The band of the torsion of CH3 bonded to N (mixed with the symmetric Ru-N stretch of N bonded to two C and two Ru; motion of the slab's own bonds; one mode per cell) at the reacting site after the step SiMe3(NMe2) → SiMe3* + NMe2* on Ru(0001), with a quarter layer of O in hcp hollows (2×2) (1.0 nm² cell) was studied in r²SCAN+rVV10 (remark: the product may have lower forms), where its contribution of the assigned motion to the band equals 31 %.

The band of the bend of OH bonded to Hf and Sn (mixed with the Sn-O stretch of OH bonded to Hf and Sn; the lower in wavenumber of 2 such; one mode per cell) at the reacting site after the step Sn-O-H* + HfCl4 → Sn-O-HfCl3* + HCl (earlier: SnCl4 binds at O-H and loses Cl as HCl, then H2O replaces the grafted group's Cl with OH, releasing HCl (three times)) on α-cristobalite SiO2(101) with 4.9 single silanols per nm² (1.6 nm² cell) was studied in r²SCAN+rVV10 (remark: the product may have lower forms; less sure, as it couples to atoms that were held), where its contribution of the assigned motion to the band equals 50 %.